Calculated properties

Calculations on the (112̄0) 180° domain wall in wurtzite Al₀.₅₈₃Mg₀.₂₀₈Hf₀.₂₀₈N ({11-20} inversion domain boundary, 240 sites, one random draw of the alloy disorder) with r2SCAN+rVV10 yield a ⟨d(Al)⟩ in the domain interior of 1.913 Å, a ⟨d(Mg)⟩ in the domain interior of 2.067 Å, a ⟨d(Hf)⟩ in the domain interior of 2.048 Å, a mean Al bond length at the domain wall of 1.910 Å, a mean Mg bond length at the domain wall of 2.075 Å and a mean Hf bond length at the domain wall of 2.057 Å. With r2SCAN+rVV10, we obtain for rutile TiO2 with 2 Al for Ti and 1 O vacancy in 8 formula units (lowest arrangement found, (110) film at -2% biaxial strain, space group Cm) (remark: not checked against measurements) an average Al bond length of 1.854 Å, a shortest bond distance involving aluminum of 1.775 Å, an effective number of neighbours coordinating aluminum of 5.5, a largest Al displacement magnitude u_max from ideal positions of 0.28 Å, an average Ti bond length of 1.903 Å and a shortest bond distance involving titanium of 1.736 Å. Calculations on rutile TiO2 with 2 Al for Ti and 1 O vacancy in 16 formula units (lowest arrangement found, (101) film at +2% biaxial strain, space group P1) with r2SCAN+rVV10 (remark: not checked against measurements; the rutile cell can't hold a distortion that may lower it; for one orientation of the dopants) yield an average Al bond length of 1.914 Å, a shortest bond distance involving aluminum of 1.857 Å, an effective number of neighbours coordinating aluminum of 5.9, a largest Al displacement magnitude u_max from ideal positions of 0.08 Å, an average Ti bond length of 1.941 Å and a shortest bond distance involving titanium of 1.740 Å. Calculations on the (112̄0) 180° domain wall in wurtzite Al₀.₈₃₃Lu₀.₁₆₇N ({11-20} inversion domain boundary, 240 sites, one random draw of the alloy disorder) with r2SCAN+rVV10 yield a ⟨d(Al)⟩ in the domain interior of 1.908 Å, a ⟨d(Lu)⟩ in the domain interior of 2.148 Å, a mean Al bond length at the domain wall of 1.902 Å and a mean Lu bond length at the domain wall of 2.148 Å. With r2SCAN+rVV10, we obtain for the (112̄0) 180° domain wall in wurtzite AlN (armchair inversion domain boundary, +4% biaxial strain perpendicular to the c axis) a ⟨d(Al)⟩ in the domain interior of 1.927 Å, a mean Al bond length at the domain wall of 1.924 Å and a mean bond length of Al at the moving wall's transition state of 1.937 Å. With r2SCAN+rVV10, we obtain for the alpha-PbO₂-type polymorph of TiO₂ with 4 aluminum and 4 tantalum co-substituted for titanium in every 8 formula units (lowest-energy arrangement identified, zero stress, space group P2/c) (remark: not checked against measurements; the α-PbO2-type cell's phonons weren't tested) an average Al bond length of 1.908 Å, an effective number of neighbours coordinating aluminum of 6, an average Ta bond length of 1.973 Å and an effective number of neighbours coordinating tantalum of 5.6. Calculations on the (112̄0) 180° domain wall in wurtzite Al₀.₈₃₃Y₀.₁₆₇N ({11-20} inversion domain boundary, 240 sites, one random draw of the alloy disorder) with r2SCAN+rVV10 yield a ⟨d(Al)⟩ in the domain interior of 1.913 Å, a ⟨d(Y)⟩ in the domain interior of 2.215 Å, a mean Al bond length at the domain wall of 1.909 Å and a mean Y bond length at the domain wall of 2.217 Å. With r2SCAN+rVV10, we obtain for the (112̄0) 180° domain wall in wurtzite Al₀.₈₃₃Sc₀.₀₈₃Y₀.₀₈₃N ({11-20} inversion domain boundary, 240 sites, one random draw of the alloy disorder) a ⟨d(Al)⟩ in the domain interior of 1.907 Å, a ⟨d(Sc)⟩ in the domain interior of 2.063 Å, a ⟨d(Y)⟩ in the domain interior of 2.218 Å, a mean Al bond length at the domain wall of 1.901 Å, a mean Sc bond length at the domain wall of 2.053 Å and a mean Y bond length at the domain wall of 2.258 Å. Calculations on the (101̄0) 180° domain wall in wurtzite Al₀.₇₉₆B₀.₂₀₄N (IDB* (zigzag) domain wall, one random supercell of 216 sites, no configurational averaging) with r2SCAN+rVV10 yield a ⟨d(Al)⟩ in the domain interior of 1.877 Å, a ⟨d(B)⟩ in the domain interior of 1.646 Å, a mean Al bond length at the domain wall of 1.872 Å and a mean B bond length at the domain wall of 1.639 Å. Calculations on the (101̄0) 180° domain wall in wurtzite Al₀.₉₁₇Sc₀.₀₈₃N (IDB* (zigzag) domain wall, one random supercell of 216 sites, no configurational averaging) with r2SCAN+rVV10 yield a ⟨d(Al)⟩ in the domain interior of 1.895 Å, a ⟨d(Sc)⟩ in the domain interior of 2.054 Å, a mean Al bond length at the domain wall of 1.889 Å and a mean Sc bond length at the domain wall of 2.058 Å. With r2SCAN+rVV10, we obtain for the (101̄0) 180° domain wall in wurtzite Al₀.₅₀₀Mg₀.₂₅₀Si₀.₂₅₀N (IDB* (zigzag) domain wall, one random supercell of 216 sites, no configurational averaging) a ⟨d(Al)⟩ in the domain interior of 1.896 Å, a ⟨d(Mg)⟩ in the domain interior of 2.034 Å, a ⟨d(Si)⟩ in the domain interior of 1.783 Å, a mean Al bond length at the domain wall of 1.887 Å, a mean Mg bond length at the domain wall of 2.035 Å and a mean Si bond length at the domain wall of 1.775 Å. Calculations on the (112̄0) 180° domain wall in wurtzite Al₀.₅₀₀Sc₀.₂₅₀Ga₀.₂₅₀N ({11-20} inversion domain boundary, 240 sites, one random draw of the alloy disorder) with r2SCAN+rVV10 yield a ⟨d(Al)⟩ in the domain interior of 1.906 Å, a ⟨d(Sc)⟩ in the domain interior of 2.065 Å, a ⟨d(Ga)⟩ in the domain interior of 1.960 Å, a mean Al bond length at the domain wall of 1.901 Å, a mean Sc bond length at the domain wall of 2.068 Å and a mean Ga bond length at the domain wall of 1.952 Å. With r2SCAN+rVV10, we obtain for rutile TiO2 with 1 Al for Ti and 1 interstitial H in 8 formula units (lowest arrangement found, (001) film at 0% biaxial strain, space group P1) (remark: not checked against measurements) an average Al bond length of 1.916 Å, a shortest bond distance involving aluminum of 1.888 Å, an effective number of neighbours coordinating aluminum of 6, a largest Al displacement magnitude u_max from ideal positions of 0.02 Å, an average Ti bond length of 1.945 Å and a shortest bond distance involving titanium of 1.828 Å.